Formula  System  Theory  Remark  Net s spin on the atom (in its PAW sphere) [electrons]  Net p spin on the atom (in its PAW sphere) [electrons]  Net d spin on the atom (in its PAW sphere) [electrons]
a-InGaZnO<sub>4</sub> cooled at a rate of 270 × 10¹² K/s  In atom (neighbours O at 2.05, 2.11, 2.12, 2.12 and 2.32 Å; nearest metal Zn at 3.23 Å; 2.29 Å from the defect) at an O vacancy (charge +1; the missing O was bonded to 3 In and 1 Ga; nearest metals In at 2.1 Å, In at 2.3 Å, Ga at 2.7 Å, In at 2.8 Å and In at 3.6 Å)  DFT-r2SCAN  a learned potential made the glass; it may ionize in a larger cell; this form is never the stable one in HSE06  0.004  0.003  0.002